First-principles data

## RhCaSrSi (R3m, no. 160)
r²SCAN+rVV10 results
Sr-4d N(EF) per eV per Sr atom: 0.65
Ca-3d N(EF) per eV per Ca atom: 0.43
Rh-4d N(EF) per eV per Rh atom: 0.65
Si-3p N(EF) per eV per Si atom: 0.95

## In5AgMg6 (Cmmm, no. 65)
r²SCAN results
Ag-4d N(EF) per eV per Ag atom: 0.046
In-5s N(EF) per eV per In atom: 0.10
In-5p N(EF) per eV per In atom: 0.46

## Hf3SbS8 (R-3m)
r²SCAN+rVV10 results
Hf-5d N(EF) per eV per Hf atom: 0.15
Sb-5s N(EF) per eV per Sb atom: 0.38
Sb-5p N(EF) per eV per Sb atom: 0.027
S-3p N(EF) per eV per S atom: 0.10

## Ti3S (P42/n, no. 86)
r²SCAN results
Ti-3d N(EF) per eV per Ti atom: 0.84
S-3p N(EF) per eV per S atom: 0.039

## Sn4Ga2Ba (Cmmm, no. 65)
r²SCAN results
Ba-5d N(EF) per eV per Ba atom: 0.29
Ga-4s N(EF) per eV per Ga atom: 0.10
Ga-4p N(EF) per eV per Ga atom: 0.28
Sn-5s N(EF) per eV per Sn atom: 0.066
Sn-5p N(EF) per eV per Sn atom: 0.40

## Au2La3Si3 (Cmcm, no. 63)
r²SCAN results
La-5d N(EF) per eV per La atom: 1.35
La-4f N(EF) per eV per La atom: 0.10
Au-5d N(EF) per eV per Au atom: 0.11
Si-3p N(EF) per eV per Si atom: 0.31

## Au4Mg2Ca3 (C2/m, no. 12)
r²SCAN results
Ca-3d N(EF) per eV per Ca atom: 0.46
Au-5d N(EF) per eV per Au atom: 0.040

## Ti4ZrN (C2/c, no. 15)
r²SCAN results
Zr-4d N(EF) per eV per Zr atom: 0.54
Ti-3d N(EF) per eV per Ti atom: 0.69
N-2p N(EF) per eV per N atom: 0.051